Computed values

Q: What does r2SCAN+U give for UK2I4Br2 (C2/m)?
A: The valence-band separation E_v1 − E_v2 within the VBM spin channel is 0.04 eV.

Q: What does r2SCAN+rVV10 give for C12H8MnN2Se3Sn (P-1)?
A: The valence-band separation E_v1 − E_v2 within the VBM spin channel is 0.56 eV.

Q: What does r2SCAN+U+rVV10 give for V3TeCl7 (P3m1)?
A: The valence-band separation E_v1 − E_v2 within the VBM spin channel is 0.01 eV.

Q: What does r2SCAN+U give for the barium calcium cobalt fluoride BaCaCoF6 (P-31c)?
A: The valence-band separation E_v1 − E_v2 within the VBM spin channel is 0.00 eV and the magnitude of the VBM offset between spin channels is 0.88 eV.

Task: estimate the r2SCAN+U result for monoclinic sodium vanadyl phosphate.
Answer: valence-band separation E_v1 − E_v2 within the VBM spin channel 0.07 eV

Task: estimate the r²SCAN result for Cu5Se4O12Cl2 (P2_1/c).
Answer: valence-band separation E_v1 − E_v2 within the VBM spin channel 0.07 eV

Task: estimate the r²SCAN result for SnTcP2O8 (C2/m).
Answer: valence-band separation E_v1 − E_v2 within the VBM spin channel 0.07 eV

Task: estimate the r2SCAN+U result for the silver chromium fluoride AgCrF5 (C2/m).
Answer: valence-band separation E_v1 − E_v2 within the VBM spin channel 0.07 eV

Q: What does r²SCAN give for gadolinium scandate (P6_3/mmc)?
A: The valence-band separation E_v1 − E_v2 within the VBM spin channel is 0.14 eV.

Task: estimate the r²SCAN result for Ba4ZrOs3O12 (R-3m).
Answer: valence-band separation E_v1 − E_v2 within the VBM spin channel 0.03 eV

Q: What does r2SCAN+U give for FeBa2TeO6 (I4/mmm)?
A: The valence-band separation E_v1 − E_v2 within the VBM spin channel is 1.34 eV.

Task: estimate the r²SCAN result for the sodium lithium plutonium sulfide NaLiPu2S4 (Cmcm).
Answer: valence-band separation E_v1 − E_v2 within the VBM spin channel 0.00 eV

Q: What does r2SCAN+U give for K3BiNi2O6 (C2/m)?
A: The valence-band separation E_v1 − E_v2 within the VBM spin channel is 0.01 eV.

Task: estimate the r²SCAN result for the cesium barium neptunium fluoride Cs2BaNpF8 (I-4m2).
Answer: valence-band separation E_v1 − E_v2 within the VBM spin channel 0.00 eV and magnitude of the VBM offset between spin channels 2.48 eV

Task: estimate the r2SCAN+U result for the barium chromium oxide Ba3CrO5 (I4/mcm).
Answer: valence-band separation E_v1 − E_v2 within the VBM spin channel 0.08 eV

Task: estimate the r2SCAN+rVV10 result for the lithium cerium yttrium telluride Li3CeY2Te6 (C2/m).
Answer: valence-band separation E_v1 − E_v2 within the VBM spin channel 0.61 eV and magnitude of the VBM offset between spin channels 0.56 eV